TaMo3S6Te2 [#187], substitutional Bi impurity at the Te site, substitution level 1/6
functional: DFT-LDA
density of states N(E) averaged over approximately EF ± 0.4 eV: 0.282 states/eV per atom

Pb3Zr2TiO9 [#156]
functional: DFT (PBE)
unit-cell parameter a: 5.828 Å
unit-cell parameter c: 7.274 Å
mass density: 7.731 g/cm3
average nearest-neighbor distance: 2.087 Å
mean Pb–neighbor distance (3 nearest neighbors): 2.478 Å

Ga2Al2AsSb3 [#160], substitutional Si impurity at the Al site (site 1 of 2), substitution level 1/8
functional: DFT-LDA
remark: doubtful
density of states N(E) averaged over approximately EF ± 0.4 eV: 0.100 states/eV per atom

GeSe2 (110) surface [#122], 12.8 Å slab
functional: HSE06 hybrid DFT
ionization potential: 6.81 eV

Al3Sc4N7 [#12]
functional: PET-OMAD-S (machine-learned potential)
B0: 219 GPa

Al4Te2SeS, As substituting for S in a sheet, 1 in 4
functional: PBE+rVV10L
remark: doubtful
EA: 4.96 eV

cubic diamond (C), (110) slab, 13.8 Å thick hydrogen-passivated film
functional: DFT (PBEsol)
EA: 0.96 eV

Na2CrO4 [#63]
functional: r2SCAN meta-GGA
remark: doubtful
calculated maximum gap around the Fermi energy: 3.118 eV
calculated energy of the lowest unoccupied state relative to the highest occupied state: 3.118 eV

Ge3Si [P2/m], In substituting for Ge (next to 3 Ge and 1 Si), 1 in 24
functional: DFT-LDA
remark: doubtful: it includes the strain energy of another functional's geometry
ΔE_sub: 0.72 eV

Li2AsPSe4 [#1]
functional: PW91
atomic volume: 22.2 Å3/atom

LiBeAs [#129], substitutional Ge impurity at the As site, substitution level 1/8
functional: SevenNet-l3i5 (machine-learned potential)
ΔE_sub: 0.93 eV

ordered CaSe0.5Te0.5 (11-20) surface [#166], 4.4 Å slab
functional: DFT-LDA
EA: 2.15 eV

Ca6N2SbAs [#225]
functional: WC
B0: 65 GPa

BN [#187], two-dimensional (2D) nanosheet, thickness of 2 layers
functional: PBE0
remark: doubtful
EA: 0.64 eV
observed: BN (cubic, F-43m): electron affinity -0.3 eV

ordered In0.5Ga0.5Se [#164], two-dimensional (2D) nanosheet, thickness of 2 layers
functional: DFT-LDA
EA: 4.75 eV

ordered Sn0.25Si0.25Ge0.5 [#115]
functional: PBE+SOC
remark: doubtful: it includes the strain energy of another functional's geometry
excess enthalpy over a mechanical mixture of F-43m SiGe and F-43m SnGe: 47.68 meV atom⁻¹

BiSbTe3, two-dimensional (2D) nanosheet
functional: PBE+D3(BJ)
EA: 4.22 eV

InGaPSb [#160]
functional: SevenNet-l3i5 (machine-learned potential)
atomic volume: 28.2 Å3/atom

ordered Hf0.75Ti0.25S2 [#164], two-dimensional (2D) nanosheet, 1-layer-thick film
functional: PET-OMAD-S+D3(BJ) (machine-learned potential)
cleaving energy: 0.69 J/m2

RhCo [#187]
functional: DFT (PBEsol)
unit-cell parameter a: 2.623 Å
unit-cell parameter c: 4.140 Å
mass density: 10.89 g/cm3
average nearest-neighbor distance: 2.565 Å
shortest interatomic distance: 2.565 Å

Bi4P2Te5Se [P3m1]
functional: HSE06 hybrid DFT
calculated energy of the lowest unoccupied state relative to the highest occupied state: 0.153 eV

YScSi2O7 [#5], substitutional Ga impurity at the Si site, substitution level 1/6
functional: r2SCAN+rVV10
net magnetic moment of the simulation cell (spin only): 1 Bohr magnetons
maximum local spin moment: 0.608 Bohr magnetons

orthorhombic KNbO3
functional: DFT (PBE)
unit-cell parameter a: 3.984 Å
unit cell dimension b: 5.785 Å
unit-cell parameter c: 5.820 Å
observed: a = 4.007 Å (perovskite, on the paper's own axes)

Ga2SeS [P-3m1], sheet, 1 layer
functional: HSE06@PBE
remark: doubtful
EA: 3.28 eV